First-principles data

Calculations on Zr_Ge in diamond-cubic Ge (Fd-3m) (most stable geometry for each charge state) with DD-r2SCAN yield a minimum principal component of the elastic dipole tensor for q = 0 (positive = expansive) of -7.1 eV, a second-largest principal component of the elastic dipole tensor for charge state 0 (positive if the defect expands the lattice) of 7.9 eV and a maximum eigenvalue of the elastic dipole tensor Pij for q = 0 (positive = expansive) of 7.9 eV.
With DD-PBE0 on HSE06 geometries, we obtain for Ir_Si in alpha-quartz SiO2 (P3221) (charge 0, spin 3/2, about C1 symmetry, nucleus: Si with 4 O at 1.61 to 1.62 Å, 3.18 Å from the atom with the most spin) a local spin population from Voronoi analysis of 0.006 electrons.
Calculations on Ge_i in 4H-SiC (P63mc) (at the lowest point of the migration energy curve) with PBEsol (remark: a rival form or path lies close; not checked against measurements) yield a minimum principal component of the elastic dipole tensor for q = 0 (positive = expansive) of 17.2 eV, a second-largest principal component of the elastic dipole tensor for charge state 0 (positive if the defect expands the lattice) of 31.3 eV and a maximum eigenvalue of the elastic dipole tensor Pij for q = 0 (positive = expansive) of 53.7 eV.
Calculations on Ca_Sn in rutile SnO2 (charge -2, atom: O with 2 Sn at 1.97 to 1.99 Å and 1 Ca at 2.25 Å, 2.2 Å from the defect) with PBEsol ΔSCF on r2SCAN geometries (remark: such values missed their lab check) yield an EB(O 1s) − EB(O 1s, perfect crystal) of -1.53 eV.
With r2SCAN, we obtain for an O atom (bonded to 1 In and 2 Ga; to 1 In, 2 Ga and 1 Zn without the defect; 2.75 Å from the defect) at interstitial H (charge +1; as a hydroxyl; nearest metals Ga at 2.3 Å, Ga at 2.7 Å, In at 2.8 Å, Zn at 2.9 Å and In at 3.0 Å) in InGaZnO4 (amorphous, quench rate = 3 K/ps) (remark: such values missed their lab check; a learned potential made the glass; includes a lasting rearrangement of the glass; the sign means little, as η is near 1) an electric quadrupole coupling constant C_Q of the O-17 nucleus of 4.38 MHz and a η (EFG) of 0.97.
Calculations on the band of the scissor of NH2 bonded to two Si (one mode per cell) at the reacting site before the step N-MoCl4* + NH3 → N-MoCl3(NH2)* + HCl (earlier: MoCl5 binds at N-H and loses Cl as HCl; one surface proton had also moved) on β-phase Si3N4 (0001) surface with areal densities of 6.0 NH2/nm² and 6.0 NH/nm² (1.5 nm² surface cell) with r2SCAN+rVV10 (remark: such values missed their lab check in r2SCAN+rVV10) yield a wave number (harmonic) of 1586 1/cm and a harmonic wavenumber after deuteration (H → D) of 1155 1/cm.
Calculations on the reaction Ru(CH2CHCH2)2(cod)(g) + 28 N2O(g) → Ru(s) + 14 CO2(g) + 11 H2(g) + 28 N2(g) (cod: 1,5-cyclooctadiene) with rev-vdW-DF2 (remark: this method missed its lab check, putting depositions too far uphill) yield a reaction energy without zero-point or thermal corrections of -62.49 eV, a Gibbs free energy of reaction at 200 °C and 1 bar partial pressure of each gas of -81.96 eV, a Gibbs free energy of reaction at 300 °C and 1 bar partial pressure of each gas of -85.34 eV and a Gibbs free energy of reaction at 400 °C and 1 bar partial pressure of each gas of -88.80 eV.
Calculations on the transition state for diffusion of F into the Si-terminated CoSi2(111) surface (the most weakly bound atom of an adsorbed layer of 10.1 F atoms/nm² (5 per cell), with the others left on the surface, between its most stable site up to 2.58 Å deep and that 2.58 to 5.16 Å deep) with rev-vdW-DF2 yield a vertical offset of F above the highest atoms of the clean substrate of -2.71 angstrom, a distance from the fluorine atom to its nearest silicon neighbor of 1.70 angstrom, a distance from the fluorine atom to its nearest cobalt neighbor of 2.04 angstrom, a distance between F and its nearest F neighbour in the adsorbed layer of 4.62 angstrom and a QTAIM charge of F of -0.92 e.